| crystal | symmetry | case | theory | remark | result | expt. |
|---|---|---|---|---|---|---|
| BaNd2ZnO5 | I4/mcm | - | DD-r2SCANH | 4f levels left out | computed energy gap 5.4 eV | - |
| K2Bi8Se13 | C2/m | - | r2SCAN+rVV10 | - | density ρ 6.71 g cm⁻³; decomposition energy (negative if stable) -4 meV per atom; E_coh 3.11 eV/atom | - |
| ZrMnGe₂ | Pbam | u: 6.3, j: 0.95, double counting: fixed, kelvin: 600 | r2SCAN+DMFT at 600 K with U = 6.3 eV, J = 0.95 eV and a fixed double counting, paramagnetic | - | computed paramagnetic-phase band gap from dynamical mean-field theory 0.0 eV; maximum persistent local magnetic moment along one axis in the paramagnetic state (DMFT) 2.66 Bohr magnetons; max. local √⟨m_z²⟩ (DMFT) 3.10 Bohr magnetons | - |
| HgSn₂As₂ | R-3m | - | r2SCAN+rVV10 | - | volume per atom 25 Å^3/atom | - |
| LiSi2N3 | Cmc21 | - | HSE06 | - | net spin moment 0.0 Bohr magnetons per atom | - |
| Zr₂Co | I4/mcm | - | r2SCAN | - | elongation of the Wulff polyhedron 1.04; flatness of the minimum-surface-energy crystal shape 1; area-weighted mean surface energy from the Wulff construction 1.89 J m⁻²; formation energy of a 5-nanometer particle 0.103 eV/atom; Wulff shape sphericity Ψ 0.98; relative area of the {001} form in the equilibrium morphology 4 % | - |
| BaAg2SnS4 | I222 | - | r2SCAN+rVV10 | - | E_form -0.9 eV/atom | - |
| CaTi₃Bi₄ | Fmmm | (001) surface | r2SCAN | - | surface energy per unit area 0.3 J m⁻² | - |
| Mg3Ni2Ga | Fd-3m | (111) surface, no spin | r2SCAN | - | surface energy per unit area 1.2 J m⁻² | - |
| Gd2C | R-3m | (10-17) surface | r2SCAN+rVV10 | - | surface energy per unit area 1.0 J m⁻² | - |
| LaTaN₃ | P2₁/c | (012) surface | r2SCAN | - | workfunction 4.6 eV | - |
| Pd₃S₈ | R-3 | - | r2SCAN+rVV10 | - | elongation of the Wulff polyhedron 1; flatness of the minimum-surface-energy crystal shape 1.016; area-weighted mean surface energy from the Wulff construction 0.50 J m⁻²; formation energy of a 5-nanometer particle -0.167 eV/atom | - |
| Pb(SCN)₂ | C2/c | - | the study of doping limits (r2SCAN+rVV10, against HSE06's band edges) | - | n-type doping limit below the conduction band minimum 1.43 eV; larger of the n-type and p-type doping limits 1.43 eV | - |
| GaSb | P4/nmm | - | r2SCAN+rVV10 | - | bulk modulus 32 GPa | GaSb (zincblende, F-43m): bulk modulus 56.3 GPa |
| Hg₈Zn₃RuTe₁₂ | P1 | without spin polarization | r2SCAN+rVV10 | - | computed energy gap 0.0 eV | - |
| ZnIn₂SnSb₄ | I-42m | - | r2SCAN+rVV10 | - | bulk modulus 48 GPa | - |
| K2BrCl | R-3m | - | r2SCAN | - | density ρ 2.40 g cm⁻³; decomposition energy (negative if stable) 3 meV per atom; E_coh 3.19 eV/atom | - |
| rutile SnO2 | P42/mnm | - | r2SCAN | - | r2SCAN high-frequency relative permittivity 4.12 | electronic permittivity 3.9 (rutile) |
| Mn₇F₁₆ | C2/m | - | r2SCAN+U, with faces that a learned potential relaxed and DFT didn't | - | formation energy of a 5 nm nanoparticle from MLIP-relaxed slabs (no DFT relaxation) -2.829 eV/atom | - |
| KCePd6Se8 | Pm-3 | - | r2SCAN | - | volume per atom 22 Å^3/atom | - |
| perovskite ScRhO₃ | - | (102) surface | r2SCAN | - | surface energy per unit area 1.9 J m⁻² | - |
| TiVC₂ | R-3m | (10-14) surface, sites: 1 | RPA, on RPBE's structures | - | OH adsorption energy (RPA) 0.05 eV | - |
| Sc₂Rh₅ZnB₂ | P4/mbm | - | r2SCAN | - | volume per atom 13 Å^3/atom | - |
| Mg2GeS4 | Pnma | In on Ge's site | r2SCAN, against HSE06's band edges | - | acceptor ionization energy ΔEA from the valence band edge 0.71 eV; deepest defect energy level (above the VBM or below the CBM, whichever is closer) 0.71 eV | - |